{"compound": "Pr2Ni5B4", "space_group": "C2/m", "system": "(20-1) surface, ending in B over Pr", "method": "r2SCAN", "surface energy γ [J m-2]": 1.88}
{"compound": "sulvanite copper niobium sulfide", "space_group": "#215", "system": "hydrogen interstitial (H_i)", "method": "HSE06", "remark": "further charges may be stable", "charge-state transition level (-/+) referenced to the VBM [eV]": 1.62, "charge-state transition level (-/+) under the CBM [eV]": 1.01}
{"compound": "C24H32CuN4O6", "space_group": "#2", "system": "(0 1 1) face, top layer 2 H (out of C2H3), then O, H (out of 3 H), 2 H (out of 3 H), 2 H, C, N, C2H (out of C2H3) and 2 C, from the bulk band edges", "method": "HSE06", "electron affinity χ [eV]": 1.68}
{"compound": "InBi2AgS5", "space_group": "#36", "system": "tin incorporated on the indium sublattice (SnIn), defect formation energy minimized over growth conditions", "method": "r2SCAN with HSE06 band edges", "formation energy with the Fermi level at midgap [eV]": 0.21}
{"compound": "Cd2MgTe3", "space_group": "#9", "system": "tellurium-on-cadmium antisite (TeCd), on the 4a site, fractional coordinates 0.0, 0.42, 0.0", "method": "HSE06", "remark": "further charges may be stable", "charge-state transition level (+/2+) referenced to the VBM [eV]": 0.26, "charge-state transition level (+/2+) under the CBM [eV]": 1.89, "charge-state transition level (0/+) referenced to the VBM [eV]": 0.60, "charge-state transition level (0/+) under the CBM [eV]": 1.54, "charge-state transition level (2-/0) referenced to the VBM [eV]": 1.57, "charge-state transition level (2-/0) under the CBM [eV]": 0.58}
{"compound": "AlN", "system": "Br migration by the interstitial mechanism, wurtzite, charge +1", "method": "RPA+ on HSE06's orbitals", "remark": "In r2SCAN another form that isn't compact lies up to 0.2 eV below the one that the barrier counts from; this method missed its lab check", "3D migration barrier [eV]": 1.65}
{"compound": "CdHgMg2S4", "space_group": "#121", "system": "neutral missing magnesium atom (VMg), Mg-rich conditions", "method": "r2SCAN", "energy of formation [eV]": 5.82}
{"compound": "L10 PdMn", "system": "(0 0 1) face, top layer a half layer of Mn, then Pd", "method": "r2SCAN", "average surface stress (fxx + fyy)/2 (positive in tension) [N/m]": 0.4}
{"compound": "Be3N2", "space_group": "Ia-3", "system": "(110) surface, ending in Be6N4 over Be2N, from the bulk band edges", "method": "HSE06", "electron affinity χ [eV]": 1.29}
{"compound": "CaMnF6", "space_group": "Fm-3m", "system": "(100) surface, ending in F over CaMnF4, from the bulk band edges", "method": "HSE06", "electron affinity χ [eV]": 5.44}
{"compound": "brannerite-type zinc metavanadate", "space_group": "#12", "system": "vanadium-on-zinc antisite, defect formation energy minimized over growth conditions", "method": "r2SCAN with HSE06 band edges", "ΔEf(q = +3) with the Fermi energy at the VBM [eV]": -5.68, "ΔEf(q = +2) with the Fermi energy at the VBM [eV]": -4.01, "ΔEf(q = +1) with the Fermi energy at the VBM [eV]": -2.04, "ΔEf(q = 0) with the Fermi energy at the VBM [eV]": 0.83}
{"compound": "β-rhenium tetrachloride", "space_group": "#13", "system": "(0 1 0) face, top layer 2 Cl, then 2 Cl, from the bulk band edges", "method": "HSE06", "ionization energy [eV]": 7.52}
{"compound": "MnMgSi2O6", "space_group": "#15", "system": "(1 1 0) face, top layer O, then Mn, from the bulk band edges", "method": "r2SCAN+U", "electron affinity χ [eV]": 2.88}
{"compound": "luzonite Cu3AsS4", "system": "nitrogen incorporated on the sulfur sublattice (NS), defect formation energy minimized over growth conditions", "method": "r2SCAN with HSE06 band edges", "remark": "further charges may be stable", "ΔEf(q = -1) with the Fermi energy at the VBM [eV]": 3.47}
{"compound": "four-layer hexagonal barium ruthenate", "system": "dilute solid solution of copper", "method": "r2SCAN", "remark": "it replaces Ru", "enthalpy of solution at saturation [eV]": 0.34, "volume change ΔV [Å³ per solute atom]": 1.4, "solute magnetic moment [Bohr magnetons]": 0.6}
{"compound": "aluminum arsenide", "system": "arsenic-on-aluminum antisite (AsAl)", "method": "r2SCAN with HSE06 band edges", "ZPL (h⁺ capture at q = 0) [eV]": 1.08, "reorganisation energy λ for hole capture by a centre of charge 0 [eV]": 0.19, "average phonon energy for hole capture in charge state 0 [meV]": 36, "lower bound to the Huang-Rhys S factor for hole capture at a centre in charge state 0": 5.4, "classical nonradiative hole-trapping barrier (defect charge 0 before capture) [eV]": 1.02, "emission maximum assuming radiative hole capture by a center of charge 0 [eV]": 0.89}